Crystal & Symmetry & System & Functional & Remark & Result \\
\hline
CoPtNi3 & R3m & (11-20) surface, 7.7 Å film & MVS & - & net magnetic moment 0.95 μB/atom \\
hexagonal WNi$_3$ & P6$_3$/mmc & (0001)-oriented surface, slab thickness = 6.3 Å & LDA & - & work function 5.18 eV \\
SnGe2Si4 & P1 & Sb substituting for Sn (next to 1 Ge, 1 Si and 2 Sn), 1 in 4 & r2SCAN & - & lattice constant a 3.990 Å; lattice constant b 6.920 Å; lattice constant c 12.02 Å; mean distance from the doped site to its 4 nearest neighbours 2.691 Å; change in volume per atom -0.063 % \\
orthorhombic CoPdAu$_2$Ni$_3$ & Imm2 & - & HISS & doubtful: it includes the strain energy of another functional's geometry & energy of mixing from CoPd3Ni3 and CoAu3Ni3 in the Imm2 structure -6.303 meV/atom \\
orthorhombic Sr$_2$SiO$_4$ & Fddd & - & PBEsol & without LO-TO splitting & highest zone-center phonon frequency 881 cm-1 \\
monoclinic V$_3$CrMn & C2/c & substitutional rhenium impurity at the manganese site (Re$_\text{Mn}$), 1 in every 6 substituted & PBEsol & - & density of states within about 0.4 eV of the Fermi level 0.771 states/eV per atom \\
tetragonal CrPO$_5$ & P4/n & nanosheet, thickness 1 layer & HSE06 & - & electron affinity 5.27 eV \\
triclinic BaRh$_2$F$_{12}$ & P$\bar{1}$ & nanosheet, 2L & LDA & - & largest spin moment on one atom 1.073 μB \\
tetragonal La$_2$Zr$_2$O$_5$Te$_2$ & I4/mmm & (101)-oriented surface, slab thickness = 12.2 Å & HSE06 & - & theoretical band gap 1.58 eV \\
tetragonal FeCo$_2$PtN & P4/mmm & neutral iron-on-platinum antisite (Fe$_\text{Pt}$), 30 atoms/cell & HISS & - & net spin moment of the cell 44.66 μB; largest spin moment on one atom 3.256 μB \\
tetragonal RaFAt & P4/nmm & (100)-oriented surface, slab thickness = 9.6 Å & HISS & - & ionization energy 5.70 eV \\
monoclinic NbCr$_2$Mn$_3$Ru$_6$ & C2/m & - & HSE06 & - & density of states within about 0.4 eV of the Fermi level 0.487 states/eV per atom; spin polarisation near the Fermi level 53.23 %; largest spin moment on one atom 3.967 μB \\
monoclinic ordered Sn$_{0.125}$Ge$_{0.875}$ & Pm & - & LDA & - & density of states within about 0.4 eV of the Fermi level 0.076 states/eV per atom \\
cubic Ba$_2$P & Fd$\bar{3}$m & - & PET-OMAD-S (machine-learned potential) & - & volume 46.8 Å³/atom \\
orthorhombic CGe$_3$ & Pmmn & - & MACE-MPA-0 (machine-learned potential) & doubtful: it relaxed to a cell whose proportions differ from the given one's by over 8% & volume 16.9 Å³/atom \\
orthorhombic Sc$_4$IrAl$_3$ & Pmmm & neutral aluminum vacancy (V$_\text{Al}$) (next to 6 Al and 8 Sc), 32-atom supercell, elemental reference states & MACE-MPA-0 (machine-learned potential) & - & formation energy 1.60 eV \\
orthorhombic ordered Hf$_{0.5}$Zr$_{1.5}$MoSi$_2$ & Amm2 & - & PET-MAD-S 1.6 (machine-learned potential) & - & shear modulus (Hill average) 117.1 GPa; Young's modulus (Hill average) 282.5 GPa; highest zone-centre vibration of the computed cell 435.0 cm⁻¹; energy of mixing from Hf2MoSi2 and Zr2MoSi2 in the P4/mbm structure -1.303 meV/atom; Poisson's ratio (Hill average) 0.206; longitudinal speed of sound in a polycrystal 6.529 km/s \\
CaBiS2Cl & C2/m & - & PBEsol & - & hole mass (harmonic mean over directions) 1.921 m_e; shear modulus (Hill average) 17.91 GPa; Young's modulus (Hill average) 45.58 GPa; Poisson's ratio (Hill average) 0.272; longitudinal speed of sound in a polycrystal 3.565 km/s \\
orthorhombic BaS$_3$ & Aea2 & (100)-oriented surface, slab thickness = 6.8 Å & r²SCAN+SOC & - & ionization energy 4.66 eV \\
orthorhombic HfZrVN$_3$ & Imm2 & (010)-oriented surface, slab thickness = 4.4 Å & SevenNet-l3i5 (machine-learned potential) & - & surface energy 1.17 J/m2 \\
rhombohedral Mg$_2$AuZn$_3$ & R$\bar{3}$m & - & r2SCAN & - & density of states within about 0.4 eV of the Fermi level 0.236 states/eV per atom \\
tetragonal MnNi$_3$ & I4/mmm & (100)-oriented surface, slab thickness = 5.3 Å & PBEsol+DMFT & - & largest lasting moment of a d shell in the paramagnet 3.838 μB; largest instantaneous moment of a d shell 3.932 μB \\
tetragonal MgNi$_4$As$_2$ & P4$_2$/mnm & (001)-oriented surface, slab thickness = 9.1 Å & PBEsol & - & work function 4.67 eV \\
Y3CuGa2Al3 & P31m & neutral Y-on-Al antisite, 27-atom cell & r2SCAN & - & density of states within about 0.4 eV of the Fermi level 0.424 states/eV per atom \\
tetragonal Co$_2$ZnGe & P4/mmm & (110)-oriented surface, slab thickness = 4.0 Å & r²SCAN+rVV10 & - & surface energy 1.52 J/m2 \\
orthorhombic NbVMo$_2$Pt$_8$ & Fmmm & - & r2SCAN & - & formation energy -0.54 eV/atom \\
tetragonal Ta$_2$Mo & P4/nmm & (100)-oriented surface, slab thickness = 8.0 Å & r2SCAN & - & work function 3.78 eV \\
WPt3Cu2 & P4/mmm & - & HSE06 & doubtful: it includes the strain energy of another functional's geometry & formation energy -0.26 eV/atom \\
hexagonal LaAuSn & P6$_3$mc & (11$\bar{2}$0)-oriented surface, slab thickness = 4.8 Å & PBEsol & - & surface energy 1.13 J/m2 \\
triclinic Pb$_2$Sn$_3$HgS$_6$ & P1 & neutral mercury-on-lead antisite (Hg$_\text{Pb}$) (site 2 of 2), 36 atoms/cell & PBEsol & - & mean outward shift of the defect site's first shell of neighbours -0.130 Å; largest shift of a host atom 0.861 Å \\
tetragonal ordered RuGe$_{0.125}$Si$_{0.875}$ & P4/mmm & neutral silicon vacancy (V$_\text{Si}$) (site 4 of 5), 32 atoms/cell & r2SCAN & - & mean outward shift of the defect site's first shell of neighbours 0.029 Å; largest shift of a host atom 0.113 Å \\
tetragonal Sc$_2$HfRu$_3$ & P4/mmm & (101)-oriented surface, slab thickness = 12.1 Å & SCAN+rVV10 & - & theoretical band gap 0.00 eV \\